Calculated properties

With r²SCAN+D3(BJ), we obtain for ZnSnO2 (No. 129) a direction-averaged hole mass m_h (harmonic mean) of 0.651 m0.

Calculations on Sr3Ti2SnO9 (No. 123) with PBE (remark: doubtful) yield a direction-averaged hole mass m_h (harmonic mean) of 1.189 m0.

Calculations on GeSi15 (No. 156) ([0001], [11-20] shear strain component = +2.4%) with GFN1-xTB (tight binding) (remark: doubtful: the gap is so narrow that the bands may be inverted) yield a direction-averaged hole mass m_h (harmonic mean) of 0.372 m0.

With PBEsol, we obtain for InGaAl2Sb4 (No. 25) a direction-averaged hole mass m_h (harmonic mean) of 0.088 m0, a polycrystalline shear modulus in the Voigt-Reuss-Hill approximation of 27.21 GPa and a Hill Young's modulus E_H of 69.19 GPa.

With PBEsol, we obtain for SnC3O8 (C2) (remark: doubtful) a direction-averaged hole mass m_h (harmonic mean) of 3.549 m0.

Calculations on Si2GeN4 (No. 11) (under biaxial strain of -2.4% in the (100) plane) with PBEsol (remark: doubtful) yield a direction-averaged hole mass m_h (harmonic mean) of 1.411 m0.

Calculations on Y3Sc2InN6 (P3m1) with RPBE yield a direction-averaged hole mass m_h (harmonic mean) of 0.445 m0.

With LDA, we obtain for Cd3ZnS4 (No. 6) a direction-averaged hole mass m_h (harmonic mean) of 0.313 m0.

With PBE, we obtain for Mg2ZnO3 (No. 164) (ε_[1-100] = +0.8%, uniaxial) a direction-averaged hole mass m_h (harmonic mean) of 1.165 m0, a strain energy E_s of 0.422 meV/atom and a uniaxial stress σ (positive in tension) of 1.909 GPa.

With PBE+D3(BJ), we obtain for SbSBr (No. 62) (under biaxial strain of -2% in the (010) plane) a direction-averaged hole mass m_h (harmonic mean) of 0.635 m0, a strain energy E_s of 3.029 meV/atom and a mean in-plane stress σ_∥ (positive = tensile) of -0.913 GPa.

Calculations on BaSrTi2O6 (No. 38) (ε_biax = +3% in the (001) plane, all other strains zero) with PBE (remark: doubtful) yield a direction-averaged hole mass m_h (harmonic mean) of 1.266 m0 and a strain energy E_s of 23.81 meV/atom.

With LDA, we obtain for Ca2ScVO6 (I4/m) (+1% biaxial strain in the (001) plane) (remark: doubtful) a direction-averaged hole mass m_h (harmonic mean) of 0.742 m0.

With r²SCAN+D3(BJ), we obtain for beta-K2CO3 (remark: doubtful) a direction-averaged hole mass m_h (harmonic mean) of 4.546 m0.

With vdW-DF2, we obtain for SrCaTi2O6 (No. 121) (remark: doubtful) a direction-averaged hole mass m_h (harmonic mean) of 1.890 m0.

Calculations on anatase-type ZrO2 with PBE (remark: doubtful) yield a direction-averaged hole mass m_h (harmonic mean) of 1.879 m0.

With PBE, we obtain for thortveitite-type In2Ge2O7 (at 5 GPa) a direction-averaged hole mass m_h (harmonic mean) of 1.178 m0.

Calculations on TlNaI2 (No. 123) with RPBE (remark: doubtful) yield a direction-averaged hole mass m_h (harmonic mean) of 0.764 m0.

With PBEsol, we obtain for SiCO4 (No. 3) a direction-averaged hole mass m_h (harmonic mean) of 3.935 m0, a polycrystalline shear modulus in the Voigt-Reuss-Hill approximation of 75.20 GPa, a Hill Young's modulus E_H of 182.3 GPa, a Poisson's ratio (Voigt–Reuss–Hill average) of 0.212 and a longitudinal sound velocity v_l (polycrystalline) of 8.260 km s⁻¹.

With PBEsol, we obtain for Ta3VO10 (No. 6) a direction-averaged hole mass m_h (harmonic mean) of 2.291 m0.

With LDA (VWN), we obtain for Mo2Se3Te (No. 156) (under biaxial strain of -0.75% in the (0001) plane) a direction-averaged hole mass m_h (harmonic mean) of 1.313 m0.

Calculations on Ga3Al2BN6 (No. 156) with r2SCAN yield a direction-averaged hole mass m_h (harmonic mean) of 0.640 m0.

With PBE, we obtain for Sc5AlN6 (C2/m) (+1% uniaxial strain along [100], other dimensions held) (remark: doubtful: the gap is so narrow that the bands may be inverted) a direction-averaged hole mass m_h (harmonic mean) of 0.385 m0.

Calculations on a sheet of GaTe (isotropic in-plane strain of +2%) with r2SCAN yield a direction-averaged hole mass m_h (harmonic mean) of 1.465 m0, a strain energy E_s of 6.974 meV/atom and a mean normal membrane stress (tension positive) of 1.502 N/m.

Calculations on ScGe2SbTe5 (No. 156) (ε_biax = +1% in the (10-10) plane, all other strains zero) with rev-vdW-DF2 yield a direction-averaged hole mass m_h (harmonic mean) of 0.169 m0, a strain energy E_s of 1.655 meV/atom and a mean in-plane stress σ_∥ (positive = tensile) of 0.923 GPa.

Calculations on ZnAl2SiO6 (No. 164) with PBE+D3(BJ) yield a direction-averaged hole mass m_h (harmonic mean) of 1.367 m0.

With LDA, we obtain for RbAlO2 (No. 227) (remark: doubtful) a direction-averaged hole mass m_h (harmonic mean) of 1.410 m0.

With PBEsol, we obtain for Al3P2N (No. 36) a direction-averaged hole mass m_h (harmonic mean) of 0.574 m0, a polycrystalline shear modulus in the Voigt-Reuss-Hill approximation of 56.46 GPa, a Hill Young's modulus E_H of 145.4 GPa, a Poisson's ratio (Voigt–Reuss–Hill average) of 0.288 and a Vickers hardness H_V from an empirical formula of 8.525 GPa.

Calculations on ScYSi2O7 (C2) with r2SCAN (remark: doubtful) yield a direction-averaged hole mass m_h (harmonic mean) of 2.329 m0.

Calculations on Ga4Al3As6Sb (I-4m2) with PBEsol yield a direction-averaged hole mass m_h (harmonic mean) of 0.135 m0.

With r²SCAN+D3(BJ), we obtain for Mo2SSe3 (Pmn21) a direction-averaged hole mass m_h (harmonic mean) of 0.864 m0.

With SCAN, we obtain for Mg7SeSTe5 (No. 8) a direction-averaged hole mass m_h (harmonic mean) of 0.717 m0.

With GLLB-SC, we obtain for MgZn2Se3 (No. 44) (+4.5% [001] uniaxial strain, lateral dimensions fixed) a direction-averaged hole mass m_h (harmonic mean) of 0.391 m0.